Simulation summary

crystal  case  functional  remark  result
wurtzite aluminium nitride  B–Si defect pair (B_Al–Si_Al), in its lowest form at each charge  HSE06  not checked against measurements  thermodynamic transition level ε(+1/0) relative to the valence band maximum at a hydrostatic volumetric strain of -1.5% 5.031 eV; thermodynamic transition level ε(+1/0) relative to the valence band maximum at a hydrostatic volumetric strain of +1.5% 4.914 eV; (+1/0) charge transition level above the VBM at +2% biaxial strain in the (001) plane 4.712 eV; Fermi level above EV at which the stable charge state changes between +1 and 0, for the lowest-energy defect orientation at -1% strain under uniaxial stress along [100] 4.997 eV; Fermi level above EV at which the stable charge state changes between +1 and 0, for the lowest-energy defect orientation at +1% strain under uniaxial stress along [100] 4.901 eV
Si–C scission (cluster: Si(OSiH3)2(OH)-CH3, model for: low-k OSG, etchant: aq. OH⁻)  3 further explicit waters, etchant at 1 mol/L, associative path  LC-ωPBE-D3(BJ)/SMD//B3LYP-D4  this method missed its lab check  Gibbs energy of activation at 25 °C taken as the largest increase from the reactants or any preceding minimum 152.6 kJ/mol; decadic logarithm of the Eyring–Polanyi rate per bond in s⁻¹ at 25 °C with etchant at 1 mol dm⁻³ -13.9
bare Mo(110)  C atom (bonded to 2 C, and to 3 Mo of the surface; one of 2 alike) of intact adsorbed 3-hexyne, coverage 0.89 per nm²  PBEsol ΔSCF on r2SCAN+rVV10 geometries  its lab check passed, but had no case like this  C 1s binding energy (referenced to the Fermi level, calibrated to one measured line) 284.08 eV
Al(CH3)I2(ads) → AlI2(ads) + CH3(ads) on mixed-terminated (Al/Sc) Al3Sc(111)  -  RPBE//rev-vdW-DF2  -  activation energy from the adsorbed reactant 1.09 eV; apparent activation energy relative to the gas-phase reactant -0.03 eV